Computed values

| Crystal | Symmetry | System | Functional | Result |
|---|---|---|---|---|
| Ti5Mo | Cmmm | - | r2SCAN | density 5.488 g/cm³; mean distance to the nearest neighbour 2.687 Å; lattice constant a 4.571 Å; lattice constant b 14.07 Å; lattice constant c 3.155 Å; mean distance from Ti to its 8 nearest neighbours 2.848 Å |
| Ba2Ag2Sn | - | thin (010)-oriented layer, around 13 Å in thickness, indices relative to the ordered structure's axes | HSE06 | work function 2.84 eV |